First-principles data

[LAK with a full core hole on r2SCAN geometries] amorphous oxide with a metal composition of In:Ga:Zn = 5:1:6, O atom (of a hydroxyl; neighbours In at 2.18 Å (which has 5 O), In at 2.22 Å (6 O), In at 2.55 Å (6 O); H at 0.971 Å; 0.97 Å from the defect) at interstitial H (charge +1; as a hydroxyl; nearest metals In at 2.6 Å, In at 2.7 Å, In at 2.7 Å, Zn at 2.9 Å and Ga at 2.9 Å), 1 eV smearing, energy calibration from the experimental ZnO peak position (remark: not checked against measurements; a learned potential made the glass; includes a lasting rearrangement of the glass): O K-edge XANES peak height (absolute cross section, peak 1 of 3) = 1.49 Mb, maximum cross-section σ_max of O K-edge absorption peak 2 of 3 = 0.71 Mb, O K-edge XAS peak height (absolute cross section, 3rd of 3 peaks) = 0.73 Mb
[LAK with a full core hole on r2SCAN geometries] amorphous indium-gallium oxide (1:1 In:Ga), O atom (neighbours Ga at 1.82 Å (which has 4 O), Ga at 1.84 Å (4 O), In at 2.24 Å (6 O); 1.98 Å from the defect) at an O vacancy (charge +2; the missing O was bonded to 1 In and 2 Ga; nearest metals Ga at 2.2 Å, Ga at 2.3 Å, In at 2.5 Å, Ga at 2.8 Å and Ga at 3.6 Å), 1 eV smearing, energy calibration from the experimental ZnO peak position (remark: not checked against measurements; a learned potential made the glass): O K-edge XANES peak height (absolute cross section, peak 1 of 2) = 1.44 Mb, maximum cross-section σ_max of O K-edge absorption peak 2 of 2 = 0.63 Mb